First-principles data

Task: estimate the RPBE + defect scattering theory result for a Ni monovacancy adjacent to an interstitial N atom (V(Ni)–N(i)) in cubic trinickel silicide [Pm-3m] (remark: not checked against measurements; may not be converged with the cell's size).
Answer: residual resistivity per atomic percent in the dilute limit 68.9 μΩ cm per at.%

Task: estimate the PBEsol + defect scattering theory result for a Co monovacancy adjacent to an interstitial Re atom (V(Co)–Re(i)) in cubic cobalt disilicide [Fm-3m] (in a hole beside the vacant site) (remark: not checked against measurements).
Answer: residual resistivity per atomic percent in the dilute limit 22.4 μΩ cm per at.%

Task: estimate the r2SCAN + defect scattering theory result for an Al monovacancy adjacent to an interstitial O atom (V(Al)–O(i)) in trigonal Ni2Al3 [P-3m1] (Al vacancy on the 2d site) (remark: not checked against measurements; only metastable, as the same atoms are lower as a pair).
Answer: Tr(Δρ0)/(3c) (c → 0) 31.0 μΩ cm per at.%, specific residual resistivity along the a axis (dilute limit) 23.9 μΩ cm per at.% and c-axis residual resistivity per atomic percent in the dilute limit 45.1 μΩ cm per at.%

Q: What does PBEsol + defect scattering theory give for the rearranged defect that started as C on the Ca site in rhombohedral calcium disilicide [R-3m] (remark: not checked against measurements; a host atom left its site as it relaxed)?
A: The Tr(Δρ0)/(3c) (c → 0) is 95.5 μΩ cm per at.%.

Task: estimate the LAK + defect scattering theory result for the rearranged defect that replaces one Al with Cl in monoclinic AuAl [P21/m] (lattice parameter β = 92 deg) (remark: not checked against measurements; less reliable, as a host atom has left its site).
Answer: Tr(Δρ0)/(3c) (c → 0) 29.3 μΩ cm per at.%

Q: What does PBEsol + defect scattering theory give for an Al monovacancy adjacent to an interstitial O atom (V(Al)–O(i)) in hexagonal Al3Y [P63/mmc] (in a hole beside the vacant site) (remark: not checked against measurements)?
A: The Tr(Δρ0)/(3c) (c → 0) is 63.4 μΩ cm per at.%.

Task: estimate the LAK + defect scattering theory result for a Mo monovacancy adjacent to an interstitial N atom (V(Mo)–N(i)) in monoclinic Al8Mo3 [C2/m] (vacancy at the 2a Wyckoff position of Mo, unit cell with β = 101°) (remark: not checked against measurements; only the initial slope, as a whole at.% may add far less; may not be converged with the cell's size).
Answer: Tr(Δρ0)/(3c) (c → 0) 2120 μΩ cm per at.%

Q: What does RPBE + defect scattering theory give for an additional atom of chlorine in orthorhombic zirconium disilicide [Cmcm] (Si-site kick-out, with the displaced Si kept in the cell) (remark: not checked against measurements; a host atom left its site as it relaxed; another form has nearly the same energy)?
A: The Tr(Δρ0)/(3c) (c → 0) is 62.6 μΩ cm per at.%.

Q: What does LAK + defect scattering theory give for off-center substitutional Cl at the Al site in orthorhombic Al6Re [Cmcm] (8g Wyckoff site of Al) (remark: not checked against measurements; only the initial slope, as a whole at.% may add far less)?
A: The Tr(Δρ0)/(3c) (c → 0) is 93.4 μΩ cm per at.%.

Task: estimate the LAK + defect scattering theory result for a Si monovacancy adjacent to an interstitial O atom (V(Si)–O(i)) in orthorhombic hafnium disilicide [Cmcm] (Si vacancy (4c, nearest neighbour Si at 2.58 Å)) (remark: not checked against measurements).
Answer: Tr(Δρ0)/(3c) (c → 0) 53.2 μΩ cm per at.%

Task: estimate the PBEsol + defect scattering theory result for the rearranged defect that replaces one Ti with B in TiSi2 [Cmcm] (remark: not checked against measurements; less reliable, as a host atom has left its site).
Answer: Tr(Δρ0)/(3c) (c → 0) 69.3 μΩ cm per at.%

Q: What does PBEsol + defect scattering theory give for an Al monovacancy adjacent to an interstitial H atom (V(Al)–H(i)) in tetragonal copper dialuminide [I4/mcm] (remark: not checked against measurements)?
A: The Tr(Δρ0)/(3c) (c → 0) is 7.44 μΩ cm per at.%.

Q: What does RPBE + defect scattering theory give for O at a vacancy of Pt near Pt on Al's site in cubic PtAl [P213] (remark: not checked against measurements; only the initial slope, as a whole at.% may add far less)?
A: The residual resistivity per atomic percent in the dilute limit is 155 μΩ cm per at.%.

Q: What does PBEsol + defect scattering theory give for an added Al atom in Al3Ni [Pnma] (having taken the site of one Ni, which it pushed off) (remark: not checked against measurements; less reliable, as a host atom has left its site)?
A: The Tr(Δρ0)/(3c) (c → 0) is 18.5 μΩ cm per at.%.

Q: What does PBEsol + defect scattering theory give for a Li monovacancy adjacent to an interstitial N atom (V(Li)–N(i)) in cubic Al3Li [Pm-3m] (remark: not checked against measurements)?
A: The residual resistivity per atomic percent in the dilute limit is 9.34 μΩ cm per at.%.

Task: estimate the r2SCAN + defect scattering theory result for off-center substitutional N at the Si site in hexagonal niobium disilicide [P6222] (remark: not checked against measurements).
Answer: Tr(Δρ0)/(3c) (c → 0) 73.6 μΩ cm per at.%, specific residual resistivity along the a axis (dilute limit) 76.8 μΩ cm per at.% and c-axis residual resistivity per atomic percent in the dilute limit 67.3 μΩ cm per at.%

Q: What does PBEsol + defect scattering theory give for an additional atom of molybdenum in tetragonal pentamolybdenum trisilicide [I4/mcm] (Si-site kick-out, with the displaced Si kept in the cell) (remark: not checked against measurements; less reliable, as a host atom has left its site)?
A: The Tr(Δρ0)/(3c) (c → 0) is 115 μΩ cm per at.%.

Task: estimate the RPBE + defect scattering theory result for an Al monovacancy adjacent to an interstitial O atom (V(Al)–O(i)) in orthorhombic Cu3Al [Pmmn] (with lattice parameters ordered a < b) (remark: not checked against measurements; only metastable, as the same atoms are lower as a pair).
Answer: Tr(Δρ0)/(3c) (c → 0) 14.8 μΩ cm per at.%

Q: What does r2SCAN + defect scattering theory give for interstitial O next to a vacancy of Al in Al3Ir [P63/mmc] (vacancy on the 2b Al site) (remark: not checked against measurements; the lattice has imaginary phonons in one or more functionals; may not be converged with the cell's size; less reliable, as a host atom has left its site; may depend on the cell's size)?
A: The Tr(Δρ0)/(3c) (c → 0) is 40.9 μΩ cm per at.%, the specific residual resistivity along the a axis (dilute limit) is 36.9 μΩ cm per at.% and the c-axis residual resistivity per atomic percent in the dilute limit is 48.8 μΩ cm per at.%.

Q: What does RPBE + defect scattering theory give for a Ta monovacancy adjacent to an interstitial O atom (V(Ta)–O(i)) in tetragonal ditantalum silicide [I4/mcm] (remark: not checked against measurements; spin-orbit coupling would change it)?
A: The Tr(Δρ0)/(3c) (c → 0) is 69.1 μΩ cm per at.%.

Task: estimate the PBEsol + defect scattering theory result for an Al monovacancy adjacent to an interstitial O atom (V(Al)–O(i)) in cubic Al2Sc [Fd-3m] (remark: not checked against measurements).
Answer: residual resistivity per atomic percent in the dilute limit 35.2 μΩ cm per at.%

Task: estimate the LAK + defect scattering theory result for a La monovacancy adjacent to an interstitial C atom (V(La)–C(i)) in tetragonal lanthanum disilicide [I41/amd] (remark: not checked against measurements).
Answer: Tr(Δρ0)/(3c) (c → 0) 32.8 μΩ cm per at.%

Task: estimate the PBEsol + defect scattering theory result for a Ti monovacancy adjacent to an interstitial N atom (V(Ti)–N(i)) in orthorhombic Al2Ti [Cmmm] (with lattice parameters ordered a < b) (remark: not checked against measurements).
Answer: Tr(Δρ0)/(3c) (c → 0) 57.1 μΩ cm per at.%

Task: estimate the r2SCAN + defect scattering theory result for an additional atom of germanium in cubic nickel disilicide [Fm-3m] (Si-site kick-out, with the displaced Si kept in the cell) (remark: not checked against measurements; the real crystal may never be dilute in its defects; less reliable, as a host atom has left its site).
Answer: residual resistivity per atomic percent in the dilute limit 26.2 μΩ cm per at.%